First-principles data

Calculations on a surface O atom (bonded to 2 Al; 4.9 Å below the adsorbate-free surface's top heavy atom) beside reacted W(NtBu)2(NMe2)2 (turned into C12H31N4W (with H from the slab, on O)) on amorphous Al₂O₃ with a surface OH density of 7.2 nm⁻² (coverage 0.45 per nm²) with r2SCAN on r2SCAN+rVV10 geometries (remark: one small patch, and a learned potential made the glass; the surface is metastable, as it has a lower form; other products may be lower) yield a Bader charge of O (ground state) of -1.64 e and a Bader charge of O (with the core hole, counting its charge) of -0.91 e.
With r2SCAN on r2SCAN+rVV10 geometries, we obtain for a surface O atom (bonded to H and Si, and to Al of the adsorbate; donating an H bond to O; 0.1 Å below the adsorbate-free surface's top heavy atom) beside intact adsorbed AlCl3 on amorphous SiO2 with 4.1 OH per nm² (coverage 0.69 per nm²) (remark: one small patch, and a learned potential made the glass; the surface is metastable, as it has a lower form) a Bader charge of O (ground state) of -1.57 e and a Bader charge of O (with the core hole, counting its charge) of -0.91 e.